First-principles data

| Crystal | System | Functional | Remark | Result |
|---|---|---|---|---|
| Ti(NH₃)F₃* → Ti(NH₂)F₃* + H* on N/Ti-terminated TiN(100) | - | harmonic transition-state theory on optB88-vdW//rev-vdW-DF2 | the same calculation in rev-vdW-DF2 missed its lab check on barriers | 200 °C forward rate constant, log10(k/s⁻¹) 7.0; 300 °C forward rate constant, log10(k/s⁻¹) 7.8; 400 °C forward rate constant, log10(k/s⁻¹) 8.3; log10(k_rev/s⁻¹) at 300 °C, per site at unit coverages 1.0 |
| dehydrated amorphous SiO₂ with strained, exposed Si sites and 1.4 free OH/nm² | C atom (bonded to 3 H and Si; one of 3 alike) of intact adsorbed trimethyl(pyrrolidino)silane, surface coverage 0.69 nm⁻² | r2SCAN on r2SCAN+rVV10 geometries | one small patch, and a learned potential made the glass; the surface is metastable, as it has a lower form | ground-state Bader charge of C -0.66 e; final-state partial charge on C from Bader analysis, including the charge of the core hole -1.42 e; number of electrons gained by the adsorbate on core-hole formation from Bader analysis, which overestimates the charge transfer 0.07; spread of the C 1s initial-state shifts across like atoms (highest minus lowest) 0.27 eV |
| shorted thin-film capacitor of wurtzite-structured Al₀.₆₇Sc₀.₃₃N(0001) with Ti-terminated TiN(111) as top and bottom electrodes | 8 cation planes thick, ordered alloy with zigzag chains of the rarer cation, at -2% biaxial strain, rock-salt TiN strained to fit the film, abrupt single-domain model | LDA on r2SCAN+rVV10 geometries | the same calculation in HSE06 missed its lab check; the electrode is strained by up to 7.5% | φ_Bn at the interface where P points from the electrode into the film 0.70 eV; electron barrier height for polarization directed toward the interface 1.75 eV; hole barrier Φ_h at the interface with negative bound polarization charge 2.40 eV; hole injection barrier at the electrode to which the polarization points 1.35 eV |
| clean (0001) surface of ruthenium | reaction Si(nPr)Cl3 → SiC3H7Cl* + Cl* + Cl* (in which further bonds part too; Si(nPr)Cl3 = trichloro(propyl)silane), lateral cell area 1.01 nm², under 10 Pa of gas | transition-state theory on r2SCAN+rVV10 | this method missed its lab check on sticking probabilities | activation energy for reaction out of the adsorbed state from the Arrhenius equation at 250 °C 0.35 eV; log10 of the prefactor of the reaction from the adsorbed state in s⁻¹ at 250 °C 12.4; lg(k/s⁻¹) for the reaction starting from the adsorbed state, 250 °C 9.0; decadic logarithm of the reaction probability per incident molecule at 250 °C 0.0 |